Calculated properties

gas-phase dissociation PtMe2(PMe3)⁺ → PtMe(PMe3) + CH3⁺; ωB97M-V//ωB97X-D3(BJ) (remark: not checked against measurements); dissociation energy at 0 K 4.93 eV
GaN(0001) (0.75 ML NH2 and 0.25 ML NH3 filling the Ga top sites) + 5.7 HF adsorbed per nm², simulation cell with a 1.05 nm² cross-section parallel to the surface; r2SCAN+rVV10 (remark: from a provisional projection; the polar slab has an unscreened field); mean H-N ICOHP (added H bonded to 1 N) -8.78 eV; mean H-N bond order ICOBI (added H bonded to 1 N) 0.83
elementary step MoN(PF3)* → Mo(PF3)* + N* over Mo/N-terminated β-Mo2N(001); harmonic transition-state theory on r2SCAN+rVV10//rev-vdW-DF2 (remark: the same calculation in rev-vdW-DF2 missed its lab check on barriers); log10 of the backward rate constant in s⁻¹ (300 °C, per site at unit coverages) 5.4
single Pt adatom on monolayer h-BN under 1.5% of biaxial tension; transition-state theory on rev-vdW-DF2 with r2SCAN+rVV10's prefactor (remark: the same calculation in r2SCAN+rVV10 missed its lab check on barriers); rate per path of hopping in the easiest direction (25 °C) 0.46 s⁻¹; rate per path of hopping in the easiest direction (100 °C) 150 s⁻¹; rate per path of hopping in the easiest direction (250 °C) 120000 s⁻¹; rate per path of hopping in the easiest direction (400 °C) 4.6e+06 s⁻¹
additional Au atom in F-doped silica glass (SiOF) with 7% F, net charge -1, Fermi energy at midgap, cell average over ground-state sites; DD-PBE0 on r2SCAN geometries (remark: not checked against measurements; the glass is a bond-switching model); solution energy (against a free Au atom) 2.21 eV
2H-WS2 (#194), Ti(W), net magnetization 0 μB (q = 0), 1 μB (q = -1); HISS (remark: such values missed their lab check); vertical emission energy if radiative (electron capture at charge 0) 1.53 eV; vertical photoionization energy (electron release from charge -1) 1.55 eV; vertical emission energy if radiative (hole capture at charge -1) 0.10 eV; vertical photoionization energy (hole release from charge 0) 0.12 eV
AlF2I(a) → AlFI(a) + F(a) on the Al-terminated (10-11) face of Ni2Al3; RPBE//rev-vdW-DF2; activation barrier from the adsorbed reactant 0.56 eV; energy of the transition state relative to the gas-phase reactant -1.47 eV
a 4-atom In cluster on bare Ge(100), with buckled dimers (p(2×2)), unreacted with the surface; rev-vdW-DF2 (remark: the same calculation in r2SCAN+rVV10 missed its lab check; may include a change of the surface itself); energy of the heaped or upright form less the flat-lying form 1.03 eV